Simulation summary

At the GGA-PBEsol level, a neutral missing O atom (4-fold site) in Sr2Sc2O5 in C2/m (36-atom cell) shows a calculated width of the largest electronic gap close to EF of 2.551 eV and a calculated HOMO-LUMO energy gap ΔEHL of 0.644 eV.

According to GGA-PBEsol, a (1 0 0)-oriented Nb6WPt surface in I4/mmm (6.9 Å film) has a calculated band gap of 0.0 eV.

According to r²SCAN, TiAlBr2Cl4 in P-1 has a D_calc of 3.376 g cm⁻³, an average nearest-neighbor distance ⟨dNN⟩ of 2.399 angstrom, a unit cell dimension a of 6.050 angstrom, a cell length b of 6.241 angstrom, a unit-cell parameter c of 6.609 angstrom and a mean nearest-neighbour (NN) distance of bromine for a coordination number of 2 of 2.531 angstrom.

At the GGA-PBEsol level, Ba substituting for La in LaRuPdSi2 in I-4m2 (1 in 9) shows an energy of substitution of 1.6 eV.